Simulation summary

According to PBE0-D3(BJ), the gas-phase reaction SiH3OC(CF3)(CHC(CF3)(O)) → SiH2OC(CF3)(CHC(CF3)(O)) + H has a reaction enthalpy Δ_rH at T = 298 K of 150.9 kJ/mol and a reaction entropy at 298 K and 1 bar of 93 J/(mol K).
According to ωB97M-V//ωB97X-D3(BJ), the gas-phase abstraction TaI5 + CH3 → TaI4 + CH3I (remark: this method missed its lab check on transition metals' reaction enthalpies; strong spin-orbit coupling is left out) has an enthalpy change of the reaction at 298 K of -80.3 kJ/mol, a molar Gibbs energy change on reaction at 100 °C and a pressure of 1 bar of -90.0 kJ/mol, a molar Gibbs energy change on reaction at 200 °C and a pressure of 1 bar of -92.4 kJ/mol, a molar Gibbs energy change on reaction at 300 °C and a pressure of 1 bar of -94.5 kJ/mol and a molar Gibbs energy change on reaction at 400 °C and a pressure of 1 bar of -96.5 kJ/mol.
At the RPBE//PBE0-D3(BJ) level, the gas-phase reaction cyclo[CH2CH2CH2CH2CHCH] → cyclo[CCHCH2CH2CH2CH] + H2 (remark: not checked against measurements) shows a reaction enthalpy Δ_rH at T = 298 K of 258.0 kJ/mol.
According to PBE0-D3(BJ), the gas-phase reaction PH2(iBu) → PH + isobutane (remark: not checked against measurements) has a reaction enthalpy ΔH_r at T = 298 K of 190.7 kJ/mol and a reaction entropy at 298 K and 1 bar of 137 J/(mol K).
According to ωB97M(2)//PBE0-D3(BJ), the gas-phase reaction Ir(EtCp)(cod) → IrH(cod) + cyclo[C(CHCH3)CHCHCHCH] (cod: 1,5-cyclooctadiene) (remark: not checked against measurements) has a reaction enthalpy Δ_rH at T = 298 K of 381.4 kJ/mol.
At the RPBE//PBE0-D3(BJ) level, the gas-phase reaction Al(EtCp)Cl2 → Al(EtCp)Cl + Cl (remark: not checked against measurements) shows a reaction enthalpy Δ_rH at T = 298 K of 425.5 kJ/mol.
At the r2SCAN+rVV10//PBE0-D3(BJ) level, the gas-phase reaction cyclo[CH(CH2CH3)CH2CH2CH2CH2] → cyclo[CH2CH2CH2CH2CH] + C2H5 shows a reaction enthalpy Δ_rH at T = 298 K of 311.6 kJ/mol.
At the CCSD(T)//PBE0-D3(BJ) level, the gas-phase reaction BiH2(SiMe3) → BiH + SiHMe3 (remark: not checked against measurements; spin-orbit coupling is treated only roughly) shows a reaction enthalpy ΔH_r at T = 298 K of 38.7 kJ/mol.
At the PBE0-D3(BJ) level, the gas-phase reaction GeMe3(NEtMe) → GeMe3(NHMe) + C2H4 (remark: not checked against measurements) shows a reaction enthalpy ΔH_r at T = 298 K of 90.3 kJ/mol and a reaction entropy at 298 K and 1 bar of 171 J/(mol K).
At the ωB97M-V//ωB97X-D3(BJ) level, the homogeneous gas reaction in which MoOCl₄ and Al(C₂H₅)₃ swap ligands to yield MoO(C₂H₅)Cl₃ and Al(C₂H₅)₂Cl (remark: not checked against measurements) shows an enthalpy change of the reaction at 298 K of -114.1 kJ/mol, a molar Gibbs energy change on reaction at 100 °C and a pressure of 1 bar of -116.4 kJ/mol, a molar Gibbs energy change on reaction at 200 °C and a pressure of 1 bar of -117.4 kJ/mol, a molar Gibbs energy change on reaction at 300 °C and a pressure of 1 bar of -118.4 kJ/mol and a molar Gibbs energy change on reaction at 400 °C and a pressure of 1 bar of -119.5 kJ/mol.
According to ωB97M(2)//PBE0-D3(BJ), the gas-phase reaction SiHMe(OEt)2 + NH3 → SiMe(NH2)(OEt)2 + H2 has a reaction enthalpy ΔH_r at T = 298 K of -60.6 kJ/mol.
At the ωB97M(2)//PBE0-D3(BJ) level, the gas-phase reaction GeH3(NEtMe) → GeH2 + HNEtMe (remark: not checked against measurements) shows a reaction enthalpy ΔH_r at T = 298 K of 151.0 kJ/mol.
At the r2SCAN-D4//ωB97X-D3(BJ) level, the gas-phase reaction Mo(MeCp)(CO)2(NO) + Si(NH2)4 → Mo(NH2)(CO)2(NO) + Si(NH2)3(cyclo[C(CH3)CHCHCHCH]) (second reactant: a molecular model of an amino group; surface modeled: silicon nitride) (remark: not checked against measurements) shows an enthalpy change of the reaction at 298 K of 257.8 kJ/mol.
At the PBE0-D3(BJ) level, the gas-phase reaction Ti(N(CH3)2)4 → Ti(N(CH3)2)3 + N(CH3)2 (remark: not checked against measurements) shows a reaction enthalpy Δ_rH at T = 298 K of 316.2 kJ/mol and a reaction entropy at 298 K and 1 bar of 189 J/(mol K).
At the PW6B95-D3(BJ)//ωB97X-D3(BJ) level, the gas-phase oxidative addition of SiH₄ to RhCl(CO) to form RhH(SiH₃)Cl(CO) (remark: the same calculation in ωB97M-V missed its lab check on transition metals' reaction enthalpies) shows an enthalpy change of the reaction at 298 K of -166.0 kJ/mol.
According to PBE0-D3(BJ), the gas-phase reaction Ti(NiPr2)(OMe)3 → TiH(OMe)3 + iPrN=CMe2 (remark: not checked against measurements) has a reaction enthalpy ΔH_r at T = 298 K of 169.5 kJ/mol and a reaction entropy at 298 K and 1 bar of 190 J/(mol K).
At the r2SCAN-D4//PBE0-D3(BJ) level, the gas-phase reaction ZrI4 + NH3 → ZrI3(NH2) + HI (remark: not checked against measurements) shows a reaction enthalpy ΔH_r at T = 298 K of 68.4 kJ/mol.
According to PW6B95-D3(BJ)//ωB97X-D3(BJ), the homogeneous gas reaction in which CuI and Al(CH₃)₃ swap ligands to yield Cu(CH₃) and Al(CH₃)₂I (remark: not checked against measurements) has an enthalpy change of the reaction at 298 K of 25.2 kJ/mol.
At the ωB97M(2)//PBE0-D3(BJ) level, the gas-phase reaction SiMe(OMe)3 + NH3 → SiMe(NH2)(OMe)2 + MeOH (remark: not checked against measurements) shows a reaction enthalpy ΔH_r at T = 298 K of 48.7 kJ/mol.
According to ωB97M-V//PBE0-D3(BJ), the gas-phase reaction Al(N(CH3)2)2(hfac) → Al(N(CH3)2)2 + hfac (hfac: hexafluoroacetylacetonate) (remark: not checked against measurements) has a reaction enthalpy Δ_rH at T = 298 K of 578.8 kJ/mol.
At the rev-vdW-DF2//PBE0-D3(BJ) level, the gas-phase reaction Al(acac)(CH3)2 → Al(CH3)2 + acac (acac: acetylacetonate) (remark: not checked against measurements) shows a reaction enthalpy Δ_rH at T = 298 K of 550.0 kJ/mol.
At the CCSD(T)//ωB97X-D3(BJ) level, the gas-phase protolysis Pt(CH2CHCH2)2 + CH3OH → Pt(CH2CHCH2)(CH3O) + CH3CHCH2 (remark: the same calculation in ωB97M-V missed its lab check on transition metals' reaction enthalpies) shows an enthalpy change of the reaction at 298 K of 67.8 kJ/mol.
According to r2SCAN+rVV10//PBE0-D3(BJ), the gas-phase reaction BH2OCH(CH2N(CH3)2)(CH3) → BH2OCH(CH2NCH3)(CH3) + CH3 (remark: not checked against measurements) has a reaction enthalpy Δ_rH at T = 298 K of 248.6 kJ/mol.
According to r2SCAN-D4//PBE0-D3(BJ), the gas-phase reaction Si(NMe2)4 → SiH(NMe2)3 + MeN=CH2 (remark: not checked against measurements) has a reaction enthalpy ΔH_r at T = 298 K of 165.7 kJ/mol.
According to ωB97M(2)//PBE0-D3(BJ), the gas-phase reaction La(OEt)3 → LaH(OEt)2 + MeCHO (remark: not checked against measurements) has a reaction enthalpy ΔH_r at T = 298 K of 244.1 kJ/mol.
According to r2SCAN-D4//PBE0-D3(BJ), the gas-phase reaction AsH2(tBu) → AsH + isobutane (remark: not checked against measurements) has a reaction enthalpy ΔH_r at T = 298 K of 125.3 kJ/mol.
According to RPBE//PBE0-D3(BJ), the gas-phase reaction Al(CH3CH(CH2)CH3)I2 → Al(CH3)I2 + CH3CHCH2 (remark: not checked against measurements) has a reaction enthalpy Δ_rH at T = 298 K of 40.4 kJ/mol.
According to ωB97M-V//PBE0-D3(BJ) in PySCF, the gas-phase reaction MoCp(CO)2(NO) → MoCp(CO)2 + NO (remark: not checked against measurements; unsure, as CCSD(T) disagrees; a ground state's spin is unsure) has a reaction enthalpy Δ_rH at T = 298 K of 308.0 kJ/mol.
At the ωB97M(2)//PBE0-D3(BJ) level, the gas-phase reaction SiH3(CH2SiMe3) → SiH2 + SiMe4 shows a reaction enthalpy ΔH_r at T = 298 K of 234.4 kJ/mol.
According to ωB97M-V//PBE0-D3(BJ), the gas-phase reaction Cu(OEt) → Cu(OH) + C2H4 (remark: not checked against measurements) has a reaction enthalpy ΔH_r at T = 298 K of 49.2 kJ/mol, a reaction free energy at 298 K and 1 bar of 6 kJ/mol, a reaction free energy at 500 K and 1 bar of -24 kJ/mol and a reaction free energy at 700 K and 1 bar of -54 kJ/mol.
According to ωB97M-V//ωB97X-D3(BJ), the gas-phase reaction CH3CH2OH + Si(O)(OSiH3)3 → CH3CHOH + Si(OH)(OSiH3)3 (second reactant: a molecular model of a non-bridging oxygen, which is an Si-O radical; surface modeled: silica) (remark: not checked against measurements) has an enthalpy change of the reaction at 298 K of -115.4 kJ/mol, a molar Gibbs energy change on reaction at 100 °C and a pressure of 1 bar of -116.8 kJ/mol, a molar Gibbs energy change on reaction at 200 °C and a pressure of 1 bar of -117.9 kJ/mol, a molar Gibbs energy change on reaction at 300 °C and a pressure of 1 bar of -119.1 kJ/mol and a molar Gibbs energy change on reaction at 400 °C and a pressure of 1 bar of -120.6 kJ/mol.
According to r2SCAN-D4//PBE0-D3(BJ), the gas-phase reaction Cd(NEtMe)2 → CdH(NEtMe) + MeN=CHMe (remark: not checked against measurements) has a reaction enthalpy ΔH_r at T = 298 K of 49.0 kJ/mol.